SevenNet-l3i5 (machine-learned potential) predicts that AlRh2Mg2 (P4/mbm) has a shear modulus (VRH average) of 35.10 GPa, a VRH Young's modulus of 95.76 GPa, a c11 of 172.9 GPa, a c12 of 126.7 GPa, a c13 of 82.64 GPa and a c33 of 146.5 GPa.
optB88-vdW predicts that the (101) surface of Li2O (lithium oxide) (P42/mnm) (10.0 Å slab) has a conduction band minimum below the vacuum level of 0.93 eV.